According to WC, Ni₆PtFe₅ (space group Immm) has a net spin moment of 1.49 μB per atom.
At the HSE level, VGa₃O₇ (space group R3m) shows an atomic volume of 11.9 Å3/atom.
According to mBEEF, V₆ZrHfGe₄ (space group Amm2) (-1.2% (001) biaxial strain) (remark: doubtful: the average over energy may be far from the value at the Fermi level itself, and can even change the other way) has a D(E) averaged from about 0.4 eV below to about 0.4 eV above EF of 0.472 states/eV per atom.
According to r2SCAN+rVV10, PtTiSc (space group P6̄2m) has a D(E) averaged from about 0.2 eV below to about 0.2 eV above EF of 0.583 states/eV per atom.
According to GGA-PBEsol, ZnHgCd₂Te₄ (space group Cm) ([001], [010] shear strain component = +4.5%) has a computed minimum vertical band gap of 0.231 eV.
According to r²SCAN, ZnMg₂As₂ (space group Ibam) (under uniaxial strain of +3% in the [001] direction) has a lattice parameter a of 6.466 Å, a lattice parameter b of 10.78 Å, a c of 5.696 Å, a crystallographic density Dx of 4.414 g/cm3, an average nearest-neighbor distance ⟨dNN⟩ of 2.584 Å and a minimum first-shell distance around As of 2.535 Å.
At the r²SCAN level, TlLa₂NaTe₄ (space group P2/m) (remark: doubtful) shows a conduction-band effective mass of 0.63 m₀.
At the HSE06+D3 level, xenon (space group Im3̄m) ([001], [110] shear strain component = +2.4%) (remark: doubtful: two programs disagree under rVV10) shows a minimum first-shell distance around Xe of 4.508 Å and a maximum distance from Xe to its first-shell neighbors of 4.612 Å.